orthorhombic NiSO$_{4}$ (nickel sulfate) in Cmcm, No. 63 by r²SCAN -> modulus of rigidity 60 GPa, Young modulus 148 GPa
GeBr2 in R-3m by r2SCAN+D4 -> modulus of rigidity 9 GPa, Young modulus 22 GPa
PaB4 in P4/mbm by r²SCAN -> modulus of rigidity 208 GPa, Young modulus 477 GPa
MgAlCrO$_{4}$ spinel in Imma, No. 74 by r2SCAN+U -> modulus of rigidity 94 GPa, Young modulus 242 GPa
tetragonal iron aluminum silicide Fe$_{5}$AlSi$_{4}$ in P4/mmm, No. 123 by r²SCAN -> modulus of rigidity 157 GPa, Young modulus 391 GPa
triclinic Cs$_{5}$Tl$_{3}$Ni$_{8}$Cr$_{12}$O$_{48}$ in P1, No. 1 by r2SCAN+U -> modulus of rigidity 36 GPa, Young modulus 89 GPa
AlSi2C2N in P3m1 by r²SCAN -> modulus of rigidity 172 GPa, Young modulus 408 GPa
CsIr3Te8 in C2/m by r²SCAN -> modulus of rigidity 13 GPa, Young modulus 32 GPa
monoclinic copper nickel oxide Cu$_{3}$NiO$_{4}$ in C2/m, No. 12 by r2SCAN+U -> modulus of rigidity 34 GPa, Young modulus 95 GPa
δ-Sb$_{2}$Te by r2SCAN+rVV10 -> modulus of rigidity 23 GPa, Young modulus 58 GPa
Ta2V4O9 in C2/c by r2SCAN+U -> modulus of rigidity 78 GPa, Young modulus 203 GPa
Pt7S8 in Pmmm by r2SCAN+rVV10 -> modulus of rigidity 32 GPa, Young modulus 89 GPa
monoclinic gadolinium iron osmium boride Gd$_{2}$FeOsB$_{4}$ in P2$_{1}$/m, No. 11 by r²SCAN -> modulus of rigidity 115 GPa, Young modulus 280 GPa
K2TaAsO6 in Fm-3m by r²SCAN -> modulus of rigidity 148 GPa, Young modulus 357 GPa
hexagonal RhBO$_{3}$ in P6$_{3}$22, No. 182 by r²SCAN -> modulus of rigidity 129 GPa, Young modulus 324 GPa
Tl3InSb2Te2Se4 in P3m1 by r²SCAN -> modulus of rigidity 19 GPa, Young modulus 50 GPa
rhombohedral SiO$_{2}$ (silica) in R-3c, No. 167 by r²SCAN -> modulus of rigidity 87 GPa, Young modulus 214 GPa [experiment: SiO2 (amorphous, fused silica): shear modulus = 31.2 GPa (listed as c44 of the isotropic solid), Young's modulus = 72.4 GPa (298 K)]
Ca6Sn2NF in Fm-3m by r²SCAN -> modulus of rigidity 43 GPa, Young modulus 100 GPa
WMoS4 in P-6m2 by r2SCAN+rVV10 -> modulus of rigidity 41 GPa, Young modulus 101 GPa
RuAl2 in I4/mmm by r²SCAN -> modulus of rigidity 139 GPa, Young modulus 333 GPa
orthorhombic yttrium telluride YTe$_{2}$ in Immm, No. 71 by r2SCAN+rVV10 -> modulus of rigidity 24 GPa, Young modulus 62 GPa
monoclinic CuNb2O6 in P21/c by r2SCAN+U -> modulus of rigidity 59 GPa, Young modulus 152 GPa
cubic KI (potassium iodide) in Fm-3m, No. 225 by r2SCAN+rVV10 -> modulus of rigidity 7 GPa, Young modulus 18 GPa [experiment: shear modulus = 6.2 GPa (cubic), Young's modulus = 14 GPa]
orthorhombic gallium aluminum nitride GaAl$_{4}$N$_{5}$ in Imm2, No. 44 by r²SCAN -> modulus of rigidity 128 GPa, Young modulus 318 GPa